First-principles data

Si-Si bond cleavage by aqueous HF in the Si(OH)$_{3}$-Si(GeH$_{3}$)$_{3}$ cluster model of SiGe, 3 additional explicit water molecules, 1 M etchant, associative mechanism by ωB97M-V/C-PCM//B3LYP-D4 (remark: this method missed its lab check) → Gibbs energy of the reactant complex relative to the separated reactants (25 °C) 28.0 kJ/mol, Gibbs energy of the first transition state relative to the separated reactants (Si-F forms and H transfer, 25 °C) 66.4 kJ/mol, Gibbs energy of the first intermediate relative to the separated reactants (adduct, 25 °C) 42.5 kJ/mol, Gibbs energy of the second transition state relative to the separated reactants (Si-Si breaks, 25 °C) 67.5 kJ/mol, Gibbs energy of the second intermediate relative to the separated reactants (with the bond broken and a new group on the center, 25 °C) 46.4 kJ/mol, Gibbs energy of the third transition state relative to the separated reactants (3 H transfers, 25 °C) 61.5 kJ/mol
the aqueous cleavage of the Si-N bond of Si(CH3)2(NH2)-NHSiH3 (a cluster model of SiCN) by two HF, 3 further explicit waters, etchant at 1 mol/L, its parts already together, associative path by ωB97M-V/SMD//B3LYP-D4 (remark: this method missed its lab check) → Gibbs energy of the reactant complex relative to the separated reactants (25 °C) -22.8 kJ/mol, Gibbs energy of the first transition state relative to the separated reactants (Si-F forms and H transfer, 25 °C) 10.6 kJ/mol, Gibbs energy of the first intermediate relative to the separated reactants (adduct, 25 °C) -31.8 kJ/mol, Gibbs energy of the second transition state relative to the separated reactants (2 H transfers, 25 °C) -10.1 kJ/mol, Gibbs energy of the second intermediate relative to the separated reactants (adduct, 25 °C) -40.1 kJ/mol, Gibbs energy of the third transition state relative to the separated reactants (Si-N breaks, 25 °C) -16.5 kJ/mol
the aqueous cleavage of the Si-Si bond of Si(OH)3-SiH2F (a cluster model of silicon) by HF2⁻, 3 further explicit waters, etchant at 1 mol/L, associative path by LC-ωPBE-D3(BJ)/SMD//B3LYP-D4 (remark: this method missed its lab check) → Gibbs energy of the reactant complex relative to the separated reactants (25 °C) 14.7 kJ/mol, Gibbs energy of the first transition state relative to the separated reactants (Si-F forms, 25 °C) 46.5 kJ/mol, Gibbs energy of the first intermediate relative to the separated reactants (adduct, 25 °C) 26.0 kJ/mol, Gibbs energy of the second transition state relative to the separated reactants (Si-Si breaks, 25 °C) 80.0 kJ/mol, Gibbs energy of the second intermediate relative to the separated reactants (with the bond broken and a new group on the center, 25 °C) 52.2 kJ/mol, Gibbs energy of the third transition state relative to the separated reactants (H transfer, 25 °C) 50.8 kJ/mol
Zr–O bond scission in Zr(OH)$_{3}$-OZr(OH)$_{3}$, a molecular model of ZrO$_{2}$, via acidic hydrolysis with H$_{3}$O⁺ in water, hydrolysis route, +1 explicit H2O, 1 M etchant by ωB97M-V/C-PCM//B3LYP-D4 (remark: this method missed its lab check; a structure keeps a stray imaginary mode; includes the metal's uptake of water; the metal may hold too few waters; with so few waters the separated reactants lie too high, so the etchant seems too reactive; forms with a further bridge, which can be much lower, were left out) → Gibbs energy of the reactant complex relative to the separated reactants (25 °C) -99.6 kJ/mol
aqueous oxidation of the Si-H bond of Si(OSiH$_{3}$)(SiH$_{3}$)$_{2}$-H (a cluster model of silicon's native oxide) by H$_{2}$O$_{2}$ with HCl, 1 mol dm⁻³ preassociated etchant, 3 further water molecules treated explicitly, oxidation in more than one elementary step by ωB97M-V/SMD//B3LYP-D4 (remark: this method missed its lab check) → Gibbs energy of the reactant complex relative to the separated reactants (25 °C) 31.0 kJ/mol, Gibbs energy of the intermediate relative to the separated reactants (adduct, 25 °C) 104.6 kJ/mol, Gibbs energy of the second transition state relative to the separated reactants (H-O forms, Si-H breaks, O-O breaks and H transfer, 25 °C) 118.5 kJ/mol, Gibbs energy of the product complex relative to the separated reactants (25 °C) -424.7 kJ/mol
the aqueous cleavage of the Si-N bond of Si(NH2)(OH)2-N(SiH3)2 (a cluster model of silicon nitride) by HF2⁻ with NH4⁺, 3 further explicit waters, etchant at 1 mol/L, its parts already together, associative path by r²SCAN-D4/SMD//B3LYP-D4 (remark: this method missed its lab check) → Gibbs energy of the reactant complex relative to the separated reactants (25 °C) -7.8 kJ/mol, Gibbs energy of the first transition state relative to the separated reactants (Si-F forms, 25 °C) 16.2 kJ/mol, Gibbs energy of the first intermediate relative to the separated reactants (adduct, 25 °C) -27.3 kJ/mol, Gibbs energy of the second transition state relative to the separated reactants (Si-F forms, 25 °C) 6.4 kJ/mol, Gibbs energy of the second intermediate relative to the separated reactants (adduct, 25 °C) -25.7 kJ/mol, Gibbs energy of the third transition state relative to the separated reactants (H transfer, 25 °C) -10.7 kJ/mol
Si–N bond scission in SiF$_{3}$-NHCH$_{3}$, a molecular model of SiCN, via acidic hydrolysis with H$_{3}$O⁺ in water, 3 additional explicit water molecules, 1 M etchant, associative mechanism by DLPNO-CCSD(T)/CBS//B3LYP-D4 plus ωB97M-V/SMD solvation (remark: this method missed its lab check; probably too high, as the hydronium must stay beside the bond) → Gibbs energy of the reactant complex relative to the separated reactants (25 °C) 43.3 kJ/mol, Gibbs energy of the first transition state relative to the separated reactants (Si-O forms, 25 °C) 42.5 kJ/mol, Gibbs energy of the first intermediate relative to the separated reactants (adduct, 25 °C) -19.8 kJ/mol, Gibbs energy of the second transition state relative to the separated reactants (H transfer, 25 °C) -16.8 kJ/mol, Gibbs energy of the second intermediate relative to the separated reactants (adduct, 25 °C) -32.7 kJ/mol, Gibbs energy of the third transition state relative to the separated reactants (Si-N breaks and H transfer, 25 °C) 22.5 kJ/mol
H$_{3}$O⁺-assisted aqueous reaction of H$_{3}$PO$_{4}$ with the low-k SiOCH model cluster Si(OSiH$_{3}$)(CH$_{3}$)$_{2}$-OSiH$_{3}$ that breaks the Si–O bond, microsolvated by 3 additional H2O, c(preassociated etchant) = 1 mol/L, associative path by PBE0-D3(BJ)/SMD//B3LYP-D4 (remark: this method missed its lab check) → Gibbs energy of the reactant complex relative to the separated reactants (25 °C) 21.9 kJ/mol, Gibbs energy of the first transition state relative to the separated reactants (Si-O forms and H transfer, 25 °C) 85.3 kJ/mol, Gibbs energy of the intermediate relative to the separated reactants (adduct, 25 °C) 75.9 kJ/mol, Gibbs energy of the second transition state relative to the separated reactants (Si-O breaks and H transfer, 25 °C) 77.1 kJ/mol, Gibbs energy of the product complex relative to the separated reactants (25 °C) 26.3 kJ/mol
oxidation by aqueous H$_{2}$O$_{2}$ of the Si–Si bond in silicon modeled as a Si(SiH$_{3}$)(OH)$_{2}$–SiH$_{3}$ cluster, stepwise oxidative pathway, 1 M etchant, 4 added explicit waters by ωB97M-V/C-PCM//B3LYP-D4 (remark: this method missed its lab check) → Gibbs energy of the reactant complex relative to the separated reactants (25 °C) 16.8 kJ/mol, Gibbs energy of the intermediate relative to the separated reactants (adduct, 25 °C) 79.2 kJ/mol, Gibbs energy of the second transition state relative to the separated reactants (Si-O forms, Si-Si breaks, O-O breaks and H transfer, 25 °C) 94.7 kJ/mol, Gibbs energy of the product complex relative to the separated reactants (25 °C) -539.7 kJ/mol
the aqueous cleavage of the Si-O bond of Si(CH3)(OH)2-OH (a cluster model of a low-k organosilicate) by water (helped by H3PO4), 3 further explicit waters, etchant at 1 mol/L, associative path by PBE0-D3(BJ)/SMD//B3LYP-D4 (remark: this method missed its lab check) → Gibbs energy of the reactant complex relative to the separated reactants (25 °C) 11.9 kJ/mol, Gibbs energy of the intermediate relative to the separated reactants (adduct, 25 °C) 79.1 kJ/mol, Gibbs energy of the second transition state relative to the separated reactants (Si-O breaks and 2 H transfers, 25 °C) 78.9 kJ/mol, Gibbs energy of the product complex relative to the separated reactants (25 °C) 12.2 kJ/mol
SiGe oxide etching by OH⁻(aq) (cluster Ge(OH)$_{3}$-OSiH$_{3}$, Ge-O bond broken), 4 additional explicit water molecules, 1 M etchant, associative mechanism by r²SCAN-D4/SMD//B3LYP-D4 (remark: this method missed its lab check) → Gibbs energy of the reactant complex relative to the separated reactants (25 °C) -17.0 kJ/mol, Gibbs energy of the first transition state relative to the separated reactants (Ge-O forms, 25 °C) 6.2 kJ/mol, Gibbs energy of the first intermediate relative to the separated reactants (adduct, 25 °C) -0.3 kJ/mol, Gibbs energy of the second intermediate relative to the separated reactants (adduct, 25 °C) -31.3 kJ/mol, Gibbs energy of the third transition state relative to the separated reactants (Ge-O breaks, 25 °C) -6.4 kJ/mol, Gibbs energy of the product complex relative to the separated reactants (25 °C) -31.2 kJ/mol
acid hydrolysis of the Si–O bond in the low-k organosilicate cluster model Si(CH$_{3}$)(OH)$_{2}$-OSiH$_{3}$ by aqueous H$_{3}$O⁺, 2 additional explicit water molecules, 1 M etchant, associative mechanism by DLPNO-CCSD(T)/CBS//B3LYP-D4 plus ωB97M-V/SMD solvation (remark: this method missed its lab check; probably too high, as the hydronium must stay beside the bond) → Gibbs energy of the reactant complex relative to the separated reactants (25 °C) 25.3 kJ/mol, Gibbs energy of the first transition state relative to the separated reactants (Si-O forms and H transfer, 25 °C) 82.6 kJ/mol, Gibbs energy of the intermediate relative to the separated reactants (adduct, 25 °C) 75.6 kJ/mol, Gibbs energy of the second transition state relative to the separated reactants (Si-O breaks and H transfer, 25 °C) 92.3 kJ/mol, Gibbs energy of the product complex relative to the separated reactants (25 °C) 48.5 kJ/mol